Sb2Po3 [R-3m] | the single-layer tool (HSE06, on r²SCAN+D4's structure) | band gap of a free layer in HSE06 0.45 eV
BaMgPbAs2 [R-3m] | HSE | band gap of a free layer in HSE06 0.99 eV
MoPo2 [P63/mmc] | the single-layer tool (HSE06, on r²SCAN+rVV10's structure) | band gap of a free layer in HSE06 1.36 eV